DFT results

| Compound | Case | Method | Remark | Polar shift of the metal sublattice along the armchair (AC) direction at s = 0.28 Å [Å] | Polar shift of the metal sublattice along the armchair (AC) direction at s = 0.5 Å [Å] | Polar shift of the metal sublattice along the armchair (AC) direction at s = 0.73 Å [Å] | Polar shift of the metal sublattice along the armchair (AC) direction at s = 1.02 Å [Å] | Polar shift of the metal sublattice along the armchair (AC) direction at s = 1.26 Å [Å] | Polar shift of the metal sublattice along the armchair (AC) direction at s = 1.53 Å [Å] |
|---|---|---|---|---|---|---|---|---|---|
| an SnS-type monolayer of SiGeS2 (Si and S above, Ge and S below) | uniform polarization reversal at fixed lattice, s is the path length over all atoms | r2SCAN+rVV10 | not checked against measurements | 0.62 | 0.46 | 0.30 | 0.12 | -0.01 | -0.13 |